Calculated properties

compound & space group & case & method & result \\
\hline
AcTe3 & Cmcm & - & r2SCAN+rVV10 & crystal density 7.38 g/cm^3; energy relative to competing phases 11 meV/atom; cohesive energy per atom 4.09 eV atom⁻¹; DOS at the Fermi level 0.20 per eV per atom \\
F3PbTl & Pnma & (010) surface & r2SCAN+rVV10 & surface formation energy 0.2 J/m² \\